First-principles data

compound; space group; method; E_form [eV atom⁻¹]
rhombohedral Ge5C3; R3m, No. 160; HSE06; 0.51
orthorhombic AlIn2ScN4; Pmm2, No. 25; PBEsol; -0.65
tetragonal Sn2Cd3SeTe4; I4mm, No. 107; HSE06; -0.37
orthorhombic Al3Ca2; Immm, No. 71; MACE-MPA-0 (machine-learned potential); -0.26